We ran r2SCAN with half a core hole on an O atom (of a hydroxyl; neighbours Zn at 1.97 Å (which has 4 O), In at 2.12 Å (4 O), In at 2.49 Å (6 O); H at 0.975 Å; 0.97 Å from the defect) at interstitial H (charge +1; as a hydroxyl; nearest metals Zn at 2.4 Å, In at 2.6 Å, In at 2.9 Å, In at 3.1 Å and Ga at 3.2 Å) in low-density amorphous InGaZnO$_{4}$ (5.24 g/cm³) (1 eV broadening, energy scale calibrated to ZnO's measured peak) (remark: not checked against measurements; a learned potential made the glass) and found that its absorption cross-section at the only O K-edge peak is 1.41 Mb.